Computed values

Compound; Space group; System; Theory; Result
NiCuAl2; P4/mmm; Ag substitutional on Cu, 25% Ag; DFT (PBEsol); "unit cell dimension a 2.902 angstrom; cell length c 6.000 angstrom; average distance from the dopant site to its 14 nearest neighbors 2.762 angstrom; per-atom volume change ΔV/V_0 3.127 %"
Ti4N4Cl3Br; Fmm2; -; r2SCAN+D3(BJ); "unit cell dimension a 6.550 angstrom; unit cell dimension b 7.833 angstrom; cell length c 15.92 angstrom; mass density 3.526 g/cm3; mean NN distance 2.155 angstrom; mean interlayer distance 7.962 angstrom"
SnGe7SSe7; Pm; -; r2SCAN+rVV10; "unit cell dimension a 4.544 angstrom; unit cell dimension b 3.819 angstrom; cell length c 22.01 angstrom"
SnPb3Se4; Pm-3m; Cl substitutional on Se (next to 6 Pb), 6.25% Cl; DFT (PBEsol); "unit cell dimension a 6.074 angstrom; average distance from the dopant site to its 6 nearest neighbors 3.112 angstrom; per-atom volume change ΔV/V_0 0.294 %"